Calculated properties

According to LAK on r²SCAN geometries, 4H-SiC (P63mc) with As on 2.08% of the Si sites (1.0×10²¹ cm⁻³) (periodic array of neutral dopants, site beside 4 C (quasi-cubic), at the undoped r2SCAN lattice, site symmetry 3m, no spin-orbit coupling) (remark: not checked against measurements; another form is close in energy, and other methods may prefer it) has a band velocity renormalization v/v<sub>undoped</sub> at the Fermi surface (corrected for Brillouin-zone folding) of 0.95, a spectral weight of the unfolded band at the Fermi surface of 95 %, an As-derived fraction of the band at the Fermi level E<sub>F</sub> of 6.9 % and a fraction of the band on the replaced host atom prior to doping, at the Fermi surface of 1.3 %.
At the LAK on r²SCAN geometries level, SiGe:Ga (F-43m, N_Ga = 8.7×10²⁰ cm⁻³, 3.7% of Si sites) (periodically doped ordered alloy, neutral impurities, r2SCAN cell parameters from before doping, excluding SOC) (remark: not checked against measurements) shows a band velocity renormalization v/v<sub>undoped</sub> at the Fermi surface (corrected for Brillouin-zone folding) of 1, a spectral weight of the unfolded band at the Fermi surface of 89 %, a Ga-derived fraction of the band at the Fermi level E<sub>F</sub> of 6.2 % and a fraction of the band on the replaced host atom prior to doping, at the Fermi surface of 1.5 %.
According to TASK on r²SCAN geometries, crystalline silicon (Fd-3m) doped to 1.5×10²¹ cm⁻³ with substitutional lead (3.12 atomic percent) (neutral dopants arranged periodically, fixed undoped r2SCAN cell, without spin-orbit interaction) (remark: not checked against measurements) has a conduction-band velocity normalised to the undoped value, after correction for supercell folding, at the energy to which one electron per dopant would fill the band of 1.02, a retained spectral weight (unfolded conduction band, at the level for 1 electron/dopant) of 95 %, a Pb character of the conduction band at the Fermi level corresponding to one electron per dopant of 5.1 % and a conduction-band character from the original atom on the dopant site before substitution, at the one-electron-per-dopant Fermi level of 3.1 %.
According to HSE06 on r²SCAN geometries, P-4m2 Si<sub>3</sub>Ge with 3.12% of the Ge atoms replaced by P (3.8×10²⁰ cm⁻³) (periodically doped ordered alloy, neutral impurities, r2SCAN cell parameters from before doping, excluding SOC) (remark: not checked against measurements) has a band velocity renormalization v/v<sub>undoped</sub> at the Fermi surface (corrected for Brillouin-zone folding) of 1, a spectral weight of the unfolded band at the Fermi surface of 92 %, a P-derived fraction of the band at the Fermi level E<sub>F</sub> of 4.6 % and a fraction of the band on the replaced host atom prior to doping, at the Fermi surface of 1.3 %.
At the r²SCAN on r²SCAN+rVV10 geometries level, 2H-WSe<sub>2</sub> (P63/mmc) doped on the W site to Ta/(Ta + W) = 12.5% (2.0×10²¹ cm⁻³) (layered bulk, neutral dopants in a periodic supercell, undoped r2SCAN+rVV10 lattice parameters, without SOC) (remark: not checked against measurements) shows a band velocity renormalization v/v<sub>undoped</sub> at the Fermi surface (corrected for Brillouin-zone folding) of 0.98, a spectral weight of the unfolded band at the Fermi surface of 87 %, a Ta-derived fraction of the band at the Fermi level E<sub>F</sub> of 12 % and a fraction of the band on the replaced host atom prior to doping, at the Fermi surface of 9.4 %.
At the LAK on r²SCAN geometries level, β-Ga2O3 (C2/m) with Ge on 2.5% of the Ga sites (9.5×10²⁰ cm⁻³) (periodic array of neutral dopants, site beside 4 O, at the undoped r2SCAN lattice, site symmetry m, no spin-orbit coupling) (remark: not checked against measurements; another form is close in energy, and other methods may prefer it) shows a band velocity renormalization v/v<sub>undoped</sub> at the Fermi surface (corrected for Brillouin-zone folding) of 1, a spectral weight of the unfolded band at the Fermi surface of 97 %, a Ge-derived fraction of the band at the Fermi level E<sub>F</sub> of 3.1 % and a fraction of the band on the replaced host atom prior to doping, at the Fermi surface of 1.2 %.
At the r2SCAN level, InP:Sn (F-43m, N_Sn = 6.1×10²⁰ cm⁻³, 3.12% of In sites) (non-SOC calculation, ordered array of charge-neutral dopants, undoped r2SCAN+rVV10 cell parameters) (remark: not checked against measurements) shows a band velocity renormalization v/v<sub>undoped</sub> at the Fermi surface (corrected for Brillouin-zone folding) of 0.96, a spectral weight of the unfolded band at the Fermi surface of 95 %, a Sn-derived fraction of the band at the Fermi level E<sub>F</sub> of 5.4 % and a fraction of the band on the replaced host atom prior to doping, at the Fermi surface of 1.9 %.
At the LAK on r²SCAN geometries level, InGaZnO<sub>4</sub> (space group R3m) doped with 3.1×10²¹ cm⁻³ Hf on 25% of the Ga sites (crystalline, separate Ga and Zn layers, periodic dopants (q = 0), undoped r2SCAN cell, w/o SOC) (remark: not checked against measurements) shows a band velocity renormalization v/v<sub>undoped</sub> at the Fermi surface (corrected for Brillouin-zone folding) of 1.02, a spectral weight of the unfolded band at the Fermi surface of 94 %, a Hf-derived fraction of the band at the Fermi level E<sub>F</sub> of 2.0 % and a fraction of the band on the replaced host atom prior to doping, at the Fermi surface of 4.5 %.
At the r²SCAN on r²SCAN+rVV10 geometries level, arsenic-doped 2H-MoSe<sub>2</sub> (P63/mmc) at a doping level of 3.2×10²⁰ atoms/cm³ (1% Se-site substitution) (layered bulk, neutral dopants in a periodic supercell, undoped r2SCAN+rVV10 lattice parameters, without SOC) (remark: not checked against measurements) shows a band velocity renormalization v/v<sub>undoped</sub> at the Fermi surface (corrected for Brillouin-zone folding) of 0.95, a spectral weight of the unfolded band at the Fermi surface of 80 %, an As-derived fraction of the band at the Fermi level E<sub>F</sub> of 3.7 % and a fraction of the band on the replaced host atom prior to doping, at the Fermi surface of 0.3 %.
At the HSE06 on r²SCAN geometries level, InGaZnO<sub>4</sub> (space group R3m) doped with 3.1×10²¹ cm⁻³ B on 25% of the Ga sites (crystal with Ga and Zn in separate layers, periodic array of neutral dopants, at the undoped r2SCAN lattice, site symmetry 3m, no spin-orbit coupling) (remark: not checked against measurements) shows a conduction-band velocity normalised to the undoped value, after correction for supercell folding, at the energy to which one electron per dopant would fill the band of 0.87, a retained spectral weight (unfolded conduction band, at the level for 1 electron/dopant) of 53 %, a B character of the conduction band at the Fermi level corresponding to one electron per dopant of 3.1 % and a conduction-band character from the original atom on the dopant site before substitution, at the one-electron-per-dopant Fermi level of 4.3 %.
According to HSE06 on r²SCAN geometries, β-Ga<sub>2</sub>O<sub>3</sub> (space group C2/m) doped with 3.2×10²¹ cm⁻³ Sn (8.33% substitution on the Ga sublattice) (r2SCAN cell dimensions of the dopant-free crystal, periodic neutral dopants on 6-coordinate sites with O ligands, local point group m, spin-orbit effects excluded) (remark: not checked against measurements) has a band velocity renormalization v/v<sub>undoped</sub> at the Fermi surface (corrected for Brillouin-zone folding) of 1.02, a spectral weight of the unfolded band at the Fermi surface of 88 %, a Sn-derived fraction of the band at the Fermi level E<sub>F</sub> of 15 % and a fraction of the band on the replaced host atom prior to doping, at the Fermi surface of 4.1 %.
At the r2SCAN level, Si-substituted InP (F-43m, In-site dopant fraction 6.25%, dopant concentration 1.2×10²¹ cm⁻³) (non-SOC calculation, ordered array of charge-neutral dopants, undoped r2SCAN+rVV10 cell parameters) (remark: not checked against measurements) shows a band velocity renormalization v/v<sub>undoped</sub> at the Fermi surface (corrected for Brillouin-zone folding) of 0.95, a spectral weight of the unfolded band at the Fermi surface of 74 %, a Si-derived fraction of the band at the Fermi level E<sub>F</sub> of 7.5 % and a fraction of the band on the replaced host atom prior to doping, at the Fermi surface of 3.7 %.
At the r2SCAN level, P63mc ZnO containing 2.6×10²¹ cm⁻³ of Sc_Zn substitutional defects (6.25% of Zn sites) (neutral dopants arranged periodically, fixed undoped r2SCAN cell, without spin-orbit interaction) (remark: not checked against measurements) shows a band velocity renormalization v/v<sub>undoped</sub> at the Fermi surface (corrected for Brillouin-zone folding) of 0.99, a spectral weight of the unfolded band at the Fermi surface of 96 %, a Sc-derived fraction of the band at the Fermi level E<sub>F</sub> of 2.4 % and a fraction of the band on the replaced host atom prior to doping, at the Fermi surface of 2.6 %.
According to r2SCAN, gallium-doped In<sub>2</sub>O<sub>3</sub> (Ia-3) containing 9.5×10²⁰ cm⁻³ of substitutional Ga_In (3.12% of that sublattice) (ordered neutral dopants, site CN = 6 (O neighbors), undoped-host lattice (r2SCAN), site sym. -3, w/o SOC) (remark: not checked against measurements; another form is close in energy, and other methods may prefer it) has a conduction-band velocity normalised to the undoped value, after correction for supercell folding, at the energy to which one electron per dopant would fill the band of 1, a retained spectral weight (unfolded conduction band, at the level for 1 electron/dopant) of 100 %, a Ga character of the conduction band at the Fermi level corresponding to one electron per dopant of 1.3 % and a conduction-band character from the original atom on the dopant site before substitution, at the one-electron-per-dopant Fermi level of 1.8 %.
According to r2SCAN, InGaZnO4 (R3m) with Y on 25% of the In sites (3.1×10²¹ cm⁻³) (crystal with Ga and Zn in separate layers, periodic array of neutral dopants, at the undoped r2SCAN lattice, no spin-orbit coupling) (remark: not checked against measurements) has a conduction-band velocity normalised to the undoped value, after correction for supercell folding, at the energy to which one electron per dopant would fill the band of 1, a retained spectral weight (unfolded conduction band, at the level for 1 electron/dopant) of 92 %, an Y character of the conduction band at the Fermi level corresponding to one electron per dopant of 1.7 % and a conduction-band character from the original atom on the dopant site before substitution, at the one-electron-per-dopant Fermi level of 6.0 %.
According to r2SCAN, Si<sub>3</sub>Ge (space group P-4m2) in which In replaces 1.56% of the Ge atoms (1.9×10²⁰ cm⁻³) (periodically doped ordered alloy, neutral impurities, r2SCAN cell parameters from before doping, excluding SOC) (remark: not checked against measurements; the mass is rough, as the band is strongly mixed) has a band velocity renormalization v/v<sub>undoped</sub> at the Fermi surface (corrected for Brillouin-zone folding) of 0.94.
According to r2SCAN, InP:Sn (F-43m, N_Sn = 7.3×10²⁰ cm⁻³, 3.7% of In sites) (non-SOC calculation, ordered array of charge-neutral dopants, undoped r2SCAN+rVV10 cell parameters) (remark: not checked against measurements) has a band velocity renormalization v/v<sub>undoped</sub> at the Fermi surface (corrected for Brillouin-zone folding) of 0.99, a spectral weight of the unfolded band at the Fermi surface of 93 %, a Sn-derived fraction of the band at the Fermi level E<sub>F</sub> of 9.6 % and a fraction of the band on the replaced host atom prior to doping, at the Fermi surface of 2.3 %.
According to HSE06 on r²SCAN geometries, SnO<sub>2</sub> (tetragonal, P42/mnm) with 4.17% Nb occupancy of the Sn site (1.1×10²¹ cm⁻³) (neutral dopants arranged periodically, fixed undoped r2SCAN cell, without spin-orbit interaction) (remark: not checked against measurements) has a conduction-band velocity normalised to the undoped value, after correction for supercell folding, at the energy to which one electron per dopant would fill the band of 0.95, a retained spectral weight (unfolded conduction band, at the level for 1 electron/dopant) of 96 %, a Nb character of the conduction band at the Fermi level corresponding to one electron per dopant of 0.4 % and a conduction-band character from the original atom on the dopant site before substitution, at the one-electron-per-dopant Fermi level of 2.3 %.
According to r2SCAN, hafnium-doped SnO<sub>2</sub> (P42/mnm) with [Hf_Sn] = 8.6×10²⁰ cm⁻³ (3.12% of that sublattice) (neutral dopants arranged periodically, fixed undoped r2SCAN cell, without spin-orbit interaction) (remark: not checked against measurements) has a conduction-band velocity normalised to the undoped value, after correction for supercell folding, at the energy to which one electron per dopant would fill the band of 0.98, a retained spectral weight (unfolded conduction band, at the level for 1 electron/dopant) of 97 %, a Hf character of the conduction band at the Fermi level corresponding to one electron per dopant of 0.4 % and a conduction-band character from the original atom on the dopant site before substitution, at the one-electron-per-dopant Fermi level of 1.7 %.
At the r2SCAN level, SiGe:N (F-43m, N_N = 7.3×10²⁰ cm⁻³, 3.12% of Si sites) (periodically doped ordered alloy, neutral impurities, r2SCAN cell parameters from before doping, excluding SOC) (remark: not checked against measurements) shows a conduction-band velocity normalised to the undoped value, after correction for supercell folding, at the energy to which one electron per dopant would fill the band of 0.90, a retained spectral weight (unfolded conduction band, at the level for 1 electron/dopant) of 72 %, a N character of the conduction band at the Fermi level corresponding to one electron per dopant of 3.9 % and a conduction-band character from the original atom on the dopant site before substitution, at the one-electron-per-dopant Fermi level of 1.5 %.
According to LAK on r²SCAN+rVV10 geometries, tantalum-doped 2H-WSe<sub>2</sub> (P63/mmc) at a doping level of 3.2×10²⁰ atoms/cm³ (2% W-site substitution) (layered bulk, neutral dopants in a periodic supercell, undoped r2SCAN+rVV10 lattice parameters, without SOC) (remark: not checked against measurements) has a band velocity renormalization v/v<sub>undoped</sub> at the Fermi surface (corrected for Brillouin-zone folding) of 0.96, a spectral weight of the unfolded band at the Fermi surface of 81 %, a Ta-derived fraction of the band at the Fermi level E<sub>F</sub> of 4.8 % and a fraction of the band on the replaced host atom prior to doping, at the Fermi surface of 1.4 %.
According to r2SCAN, SiGe (F-43m) with Sn on 0.926% of the Ge sites (2.2×10²⁰ cm⁻³) (ordered alloy, periodic array of neutral dopants, at the undoped r2SCAN lattice, no spin-orbit coupling) (remark: not checked against measurements) has a conduction-band velocity normalised to the undoped value, after correction for supercell folding, at the energy to which one electron per dopant would fill the band of 1, a retained spectral weight (unfolded conduction band, at the level for 1 electron/dopant) of 99 %, a Sn character of the conduction band at the Fermi level corresponding to one electron per dopant of 0.5 % and a conduction-band character from the original atom on the dopant site before substitution, at the one-electron-per-dopant Fermi level of 0.5 %.
At the TASK on r²SCAN geometries level, SiGe:C (F-43m, N_C = 8.7×10²⁰ cm⁻³, 3.7% of Ge sites) (periodically doped ordered alloy, neutral impurities, r2SCAN cell parameters from before doping, excluding SOC) (remark: not checked against measurements) shows a conduction-band velocity normalised to the undoped value, after correction for supercell folding, at the energy to which one electron per dopant would fill the band of 0.96, a retained spectral weight (unfolded conduction band, at the level for 1 electron/dopant) of 85 %, a C character of the conduction band at the Fermi level corresponding to one electron per dopant of 3.1 % and a conduction-band character from the original atom on the dopant site before substitution, at the one-electron-per-dopant Fermi level of 2.0 %.
According to LAK on r²SCAN geometries, SiGe:Bi (F-43m, N_Bi = 3.7×10²⁰ cm⁻³, 1.56% of Si sites) (periodically doped ordered alloy, neutral impurities, r2SCAN cell parameters from before doping, excluding SOC) (remark: not checked against measurements; the mass is rough, as the band is strongly mixed) has a band velocity renormalization v/v<sub>undoped</sub> at the Fermi surface (corrected for Brillouin-zone folding) of 0.93.
According to HSE06 on r²SCAN geometries, InP (F-43m) with Te on 6.25% of the P sites (1.2×10²¹ cm⁻³) (periodic array of neutral dopants, at the undoped r2SCAN+rVV10 lattice, no spin-orbit coupling) (remark: not checked against measurements) has a band velocity renormalization v/v<sub>undoped</sub> at the Fermi surface (corrected for Brillouin-zone folding) of 1.01, a spectral weight of the unfolded band at the Fermi surface of 86 %, a Te-derived fraction of the band at the Fermi level E<sub>F</sub> of 1.7 % and a fraction of the band on the replaced host atom prior to doping, at the Fermi surface of 2.7 %.
At the HSE06 on r²SCAN geometries level, β-Ga<sub>2</sub>O<sub>3</sub> (space group C2/m) doped with 3.2×10²¹ cm⁻³ Zr (8.33% substitution on the Ga sublattice) (charge-neutral periodic doping, site bonded to 6 oxygen atoms, cell fixed to the undoped r2SCAN lattice, no spin-orbit interaction) (remark: not checked against measurements) shows a band velocity renormalization v/v<sub>undoped</sub> at the Fermi surface (corrected for Brillouin-zone folding) of 0.88, a spectral weight of the unfolded band at the Fermi surface of 72 %, a Zr-derived fraction of the band at the Fermi level E<sub>F</sub> of 16 % and a fraction of the band on the replaced host atom prior to doping, at the Fermi surface of 4.1 %.
At the TASK on r²SCAN geometries level, crystalline silicon (Fd-3m) doped to 1.5×10²¹ cm⁻³ with substitutional thallium (3.12 atomic percent) (neutral dopants arranged periodically, fixed undoped r2SCAN cell, without spin-orbit interaction) (remark: not checked against measurements; the mass is rough, as the band is strongly mixed) shows a band velocity renormalization v/v<sub>undoped</sub> at the Fermi surface (corrected for Brillouin-zone folding) of 0.99.
According to LAK on r²SCAN geometries, 3C-SiC:Te (F-43m, [Te] = 1.8×10²¹ cm⁻³, 3.7% of Si sites) (ordered doping, neutral -43m-symmetry centers, lattice parameters constrained to undoped r2SCAN values, excluding spin-orbit coupling) (remark: not checked against measurements; another form is close in energy, and other methods may prefer it) has a band velocity renormalization v/v<sub>undoped</sub> at the Fermi surface (corrected for Brillouin-zone folding) of 0.93, a spectral weight of the unfolded band at the Fermi surface of 89 %, a Te-derived fraction of the band at the Fermi level E<sub>F</sub> of 21 % and a fraction of the band on the replaced host atom prior to doping, at the Fermi surface of 2.6 %.
At the r2SCAN level, P63mc ZnO containing 2.6×10²¹ cm⁻³ of Mg_Zn substitutional defects (6.25% of Zn sites) (neutral dopants arranged periodically, fixed undoped r2SCAN cell, without spin-orbit interaction) (remark: not checked against measurements) shows a conduction-band velocity normalised to the undoped value, after correction for supercell folding, at the energy to which one electron per dopant would fill the band of 1, a retained spectral weight (unfolded conduction band, at the level for 1 electron/dopant) of 99 %, a Mg character of the conduction band at the Fermi level corresponding to one electron per dopant of 0.7 % and a conduction-band character from the original atom on the dopant site before substitution, at the one-electron-per-dopant Fermi level of 2.6 %.
According to LAK on r²SCAN geometries, GaN (P63mc) with S on 1.39% of the N sites (6.1×10²⁰ cm⁻³) (periodic array of neutral dopants, at the undoped r2SCAN lattice, no spin-orbit coupling) (remark: not checked against measurements) has a band velocity renormalization v/v<sub>undoped</sub> at the Fermi surface (corrected for Brillouin-zone folding) of 0.99, a spectral weight of the unfolded band at the Fermi surface of 98 %, a S-derived fraction of the band at the Fermi level E<sub>F</sub> of 0.5 % and a fraction of the band on the replaced host atom prior to doping, at the Fermi surface of 0.9 %.
According to LAK on r²SCAN geometries, β-Ga2O3 (C2/m) with Si on 8.33% of the Ga sites (3.2×10²¹ cm⁻³) (periodic array of neutral dopants, site beside 4 O, at the undoped r2SCAN lattice, no spin-orbit coupling) (remark: not checked against measurements) has a band velocity renormalization v/v<sub>undoped</sub> at the Fermi surface (corrected for Brillouin-zone folding) of 0.98, a spectral weight of the unfolded band at the Fermi surface of 95 %, a Si-derived fraction of the band at the Fermi level E<sub>F</sub> of 1.6 % and a fraction of the band on the replaced host atom prior to doping, at the Fermi surface of 3.8 %.
According to LAK on r²SCAN geometries, Sn-doped 4H-SiC (P6₃mc, 0.781% of Si sites substituted, 3.8×10²⁰ cm⁻³) (ordered neutral h-site dopants, 4 C neighbors, undoped-host lattice (r2SCAN), site sym. 3m, w/o SOC) (remark: not checked against measurements; another form is close in energy, and other methods may prefer it) has a conduction-band velocity normalised to the undoped value, after correction for supercell folding, at the energy to which one electron per dopant would fill the band of 0.99, a retained spectral weight (unfolded conduction band, at the level for 1 electron/dopant) of 99 %, a Sn character of the conduction band at the Fermi level corresponding to one electron per dopant of 0.6 % and a conduction-band character from the original atom on the dopant site before substitution, at the one-electron-per-dopant Fermi level of 0.6 %.